Simulation summary

Q: What does HSE06 give for La on Zr's site in monoclinic ZrO2 (space group P21/c) (charge 0, spin 1/2, about C1 symmetry, nucleus: Zr with 7 O at 2.04 to 2.26 Å, 3.18 Å from the atom with the most spin) (remark: a lower, rearranged state exists; the isotropic part is numerically unsure by about 3 MHz; the isotropic part lacks core polarization)?
A: The principal ⁹¹Zr hyperfine value (smallest in size) is 4.20 MHz, the principal ⁹¹Zr hyperfine value (middle in size) is 4.30 MHz and the principal ⁹¹Zr hyperfine value (largest in size) is 4.73 MHz.

Task: estimate the HSE06 result for N on O's site in HfZrO4 (space group Pc) (polar orthorhombic phase, Hf and Zr in alternate (001) planes, charge +2, spin 1/2, on the O site with 2 Hf and 1 Zr at a mean 2.11 Å, about C1 symmetry, nucleus: Zr with 6 O at 2.05 to 2.23 Å and 1 N at 2.22 Å, 2.22 Å from the atom with the most spin) (remark: the isotropic part is numerically unsure by about 3 MHz; the isotropic part lacks core polarization).
Answer: principal ⁹¹Zr hyperfine value (smallest in size) 6.26 MHz, principal ⁹¹Zr hyperfine value (middle in size) 6.78 MHz and principal ⁹¹Zr hyperfine value (largest in size) 6.99 MHz

Q: What does HSE06 give for the $\mathrm{Zr_{Hf}}$ defect in m-HfO$_{2}$ (charge -1, spin 1/2, about C1 symmetry, nucleus: Zr with 7 O at 2.11 to 2.30 Å, part of the defect and with the most spin) (remark: hardly checked against measurements for such a metal; much of the isotropic part may be the PAW potential's error; the isotropic part is numerically unsure by about 3 MHz; the orbital term is left out, and may be large; the isotropic part lacks core polarization)?
A: The principal ⁹¹Zr hyperfine value (smallest in size) is 51.6 MHz, the principal ⁹¹Zr hyperfine value (middle in size) is 80.6 MHz and the principal ⁹¹Zr hyperfine value (largest in size) is 104 MHz.

Q: What does HSE06 give for the $\mathrm{Zr_{i}}$ defect in diamond cubic Si (space group Fd$\bar{3}$m, #227) (charge +1, spin 3/2, about Td symmetry, nucleus: Zr with 10 Si at 2.52 to 2.81 Å, part of the defect and with the most spin) (remark: hardly checked against measurements for such a metal; much of the isotropic part may be the PAW potential's error; the isotropic part is numerically unsure by about 3 MHz; the orbital term is left out, and may be large; the isotropic part lacks core polarization)?
A: The principal ⁹¹Zr hyperfine value (smallest in size) is 26.1 MHz, the principal ⁹¹Zr hyperfine value (middle in size) is 26.1 MHz and the principal ⁹¹Zr hyperfine value (largest in size) is 26.1 MHz.